Calculations on the band of the Mo-F stretch of F bonded to Mo and W (4 modes per cell) at the reacting site after the step WF6 → WF5* + F* on Mo(110) (clean) (1.1 nm² surface cell) with PBEsol (remark: not checked against measurements; the product may have lower forms) yield an IR intensity per cell with the field normal to the surface of 6.2 km/mol.
With PBE0-D3(BJ)/SMD//B3LYP-D4, we obtain for scission of the Si-O bond of SiF-O by HF in aqueous solution, at a corner of the Si6O9 prism cluster (a model of SiO2), on the edge joining its two triangular faces, with H on all other corners (3 extra explicit H2O, [etchant] = 1 M, associative alternative to the lowest pathway found) (remark: this method missed its lab check) a ΔG‡ at 25 °C (maximum rise in G from the reactants or any prior minimum) of 60.4 kJ mol⁻¹.
With LAK on r²SCAN geometries, we obtain for an O atom (bonded to 1 In and 2 Ga at 1.83 to 2.12 Å) in a-In-Ga-O (cation ratio In:Ga = 1:5) (defect-free quenched configuration #4) (remark: such values missed their lab check; a learned potential made the glass) a ¹⁷O quadrupolar coupling constant C_Q of 4.85 MHz.
With DD-r²SCAN, we obtain for a complex of a gallium-site vacancy and a tin-on-gallium substitution in indium gallium zinc oxide (P2/m, #10) (no cation disorder, net spin moment per supercell 2 μB in charge state 0 and 1 μB in charge state -1) (remark: one charge is never the lowest (negative U); the spin is unsure; such values missed their lab check) an E_em for electron capture at q = 0 (vertical, if radiative) of 0.99 eV, a vertical photoionisation energy for electron release from charge state -1 of 3.39 eV, an E_em^vert (h⁺ capture, initial q = -1) of 0.70 eV and an optical ionization energy (vertical) for hole detrapping from charge 0 of 3.09 eV.
Calculations on CH2CCHN adsorbed on Al/Cu-terminated θ-CuAl2(101) with rev-vdW-DF2 (remark: the surface itself rearranges) yield a smallest bond length between C of the adsorbate and Cu of the surface of 2.10 angstrom, a smallest bond length between C of the adsorbate and Al of the surface of 1.99 angstrom, a smallest bond length between N of the adsorbate and Al of the surface of 1.93 angstrom, a maximum C–H bond distance in the adsorbate of 1.10 angstrom, a maximum C-C bond length within the adsorbate of 1.43 angstrom and a C–N bond length in the adsorbate of 1.42 angstrom.
Calculations on the reaction cyclo[C(CH3)CH(O)CHCCH]* → cyclo[C(CH3)CCCHCH(O)]* + H* on Ir(100) with optB88-vdW//rev-vdW-DF2 (remark: the same calculation in rev-vdW-DF2 missed its lab check) yield a forward activation barrier from the adsorbed reactant of 0.53 eV.
With HSE06 on r²SCAN geometries, we obtain for an O atom (bonded to 1 Ga and 2 Zn; 3.48 Å from the defect) (the higher in coupling of 2 such) at interstitial H (charge -1; as a hydroxyl; nearest metals Zn at 2.3 Å, Ga at 2.4 Å, Ga at 2.5 Å, Ga at 2.7 Å and Ga at 2.8 Å) in a-Ga-Zn-O (cation ratio Ga:Zn = 2:1) (remark: such values missed their lab check; a learned potential made the glass; metals trap two of the electrons; includes a lasting rearrangement of the glass) a ¹⁷O quadrupolar coupling constant C_Q of 5.74 MHz.
With r2SCAN, we obtain for polar orthorhombic Hf0.5Zr0.5O2 doped with 6.25% La (cation-site basis) with both compensating (1.56%) and uncompensated (3.12%) vacancies on the O sites (zero stress, single Hf15Zr15La2O61 SQS, homogeneous polarization switching via Pbcm, O ions crossing the cation planes) (remark: the same calculation in r2SCAN+rVV10 missed its lab check; real films switch at far lower fields) an intrinsic coercive field from the maximum slope of the switching path, forward of 16.9 MV/cm and an intrinsic E_c from the steepest slope of the path (backward) of 15.3 MV/cm.